[r2SCAN+rVV10] BaPbSnTeSe₂ (No. 8): mass density = 6.40 g cm⁻³, energy relative to competing phases = 53 meV per atom, cohesive energy per atom = 3.87 eV atom⁻¹
[r²SCAN] Ca3SbN (P63/mmc): mass density = 3.67 g cm⁻³, energy relative to competing phases = 11 meV per atom, cohesive energy per atom = 4.00 eV atom⁻¹
[HSE06] La7NdBi7IO32 (P1) (remark: 4f levels left out): calculated bandgap energy = 1.2 eV
[HSE06, as a correction to r2SCAN+rVV10] ordered MoSe₀.₅S₁.₅ (No. 156), (0001) slab (remark: from the mean of two unlike faces; about 0.4 eV less on a face of like energy): IP_HSE06 = 5.54 eV, E_vac − E_CBM (HSE06, most stable face) = 4.40 eV